{"formula": "TiN(100) (clean surface)", "case": "surface Ti atom (bonded to 5 N, and to O of the adsorbate; level with the adsorbate-free surface's top heavy atom; one of 3 alike) beside the adsorbed product of the step Ti(OiPr)4 → Ti(OiPr)3* + OiPr*, at a coverage of 0.86/nm²", "xc": "r²SCAN+rVV10", "remark": "not fully relaxed in its magnetic state; the product may have lower forms", "minimum Ti–N bond length [Å]": 2.07, "largest bonded Ti–N distance [Å]": 2.17, "Ti–O(ads) bond length [Å]": 2.17}